First-principles data

Task: estimate the r²SCAN+rVV10 result for the K₄AgAsSe(0001) surface [#160] (remark: may be polar).
Answer: surface energy per unit area 0.3 J m⁻²

Task: estimate the r2SCAN result for the Sm₅ZrN₆(10-18) surface [#194].
Answer: work function φ 2.9 eV

Q: What does r2SCAN give for Zr₃Al₂N [#213] (remark: the magnetic order is undecided)?
A: The net magnetic moment μ is 0.1 Bohr magnetons per atom.

Task: estimate the r2SCAN result for Li₂ThPt₃ [#191].
Answer: net magnetic moment μ 0.0 Bohr magnetons per atom

Q: What does r2SCAN give for TlNb₃O₈ [#71]?
A: The shear elastic modulus is 23 GPa and the E is 62 GPa.

Q: What does a search for surface states (r²SCAN) give for Mg₄B₆O₁₃ [#217]?
A: The theoretical total extent of surface states into the band gap is 0.33 eV, the theoretical energy by which filled surface states extend into the bandgap is 0.30 eV and the theoretical extent of unoccupied surface states into the band gap is 0.03 eV.

Q: What does r²SCAN+rVV10 give for CuPt₇Sn₈Te₈ [#1]?
A: The net magnetic moment μ is 0.0 Bohr magnetons per atom.

Q: What does r²SCAN0 give for stannic oxide [#12]?
A: The net magnetic moment μ is 0.0 Bohr magnetons per atom.

Q: What does r²SCAN+U+rVV10 give for CuVO4 [Imma]?
A: The net magnetic moment μ is 0.0 Bohr magnetons per atom.

Q: What does HSE06 give for Sr2La5Th5O18I3 [Cmcm]?
A: The theoretical energy gap is 4.0 eV.

Q: What does r²SCAN+rVV10 give for KSc₄Zr₄Nb₂C₉F₂ [#166]?
A: The volume is 13 Å3/atom.

Q: What does r2SCAN give for the Li₃LaAs₂(0001) surface [#164] (remark: may be polar)?
A: The surface energy per unit area is 0.8 J m⁻².